Computed values

PET-MAD (a learned potential, unrelaxed) gives the antimony impurity in a cavity of the amorphous Ti0.50(Si,Ge)0.50 overlayer at its contact with the Si0.5Ge0.5 substrate (site 3, neighbouring 6 Ti, 4 Ge and 1 Si, sample 16) a dopant segregation energy referenced to the bulk of 11.7 eV.

LDA (SIESTA, on a learned potential's structure, basis: double-ζ polarised, mesh ang: 30, reach ang: 12, transmission mesh ang: 130) gives a (10-11) grain boundary in ruthenium with oxygen occupying interstitial position 3 a specific GB resistivity γ of 0.5789 fΩ m².

PET-MAD (a learned potential) predicts that P hopping along Si²⁺-O-Si³⁺ at a Si(001)/SiO2 interface, model A (across 20: Si-O-Si 147°) with charge +1 has an energy of formation relative to the atom in the silicon crystal and an identically charged host of 3.15 eV and a migration barrier of 1.24 eV.

HSE06 (VASP, on a learned potential's structure) gives H migration along the Si⁰-Si¹⁺-O path at a thick Si(001)/SiO2 interface in the +1 charge state (model H, entry 29, Si-Si bond length 2.36 Å, Si-O-Si bond angle 145°) an energy of formation relative to the atom in the silicon crystal and an identically charged host of -1.51 eV and a migration barrier of 1.61 eV.

r²SCAN predicts that In for Si in plane 1 (site 1, with 3 Ti and 3 Si as neighbours) at a contact of amorphous Ti0.50Si0.50 on Si, sample 11 has a V_doped − V_undoped of 7.42 Å³, a residual ΔE after dopant removal of 0.00091 eV and an absolute residual volume change after dopant removal of 0.13 Å³.

PET-MAD (a learned potential) gives O hopping along CH2(for O)-Si⁴⁺-O at a Si(001)/SiO2 interface, model A (around 21: Si-O-Si 144° and 139°) a reaction energy ΔE for the diffusion step of 3.80 eV and a migration barrier of 4.16 eV.

the mean of r2SCAN and BEEF-vdW predicts that oxygen on a monolayer of Ir on Os on Ir(111) at -4.4% strain has an adsorption energy of atomic oxygen at 1/4 monolayer coverage of -1.27 eV, an incremental adsorption energy of O from 1/4 to 1/2 ML coverage of -0.841 eV, a change in work function at a coverage of 1/4 monolayer of 0.50 eV, a ν(O–surface) at 1/4 ML coverage of 528 1/cm and an energy cost of switching the first and second atomic layers with O on the surface of -0.14 eV per atom.

PET-MAD (a learned potential) predicts that a Σ5(310) grain boundary in Cu with its roomy atom taken out, in a 2-fold cell has a grain boundary segregation energy per defect of 0.102 eV, a grain boundary energy of 1.46 J m⁻² and a grain boundary excess volume of 0.610 Å.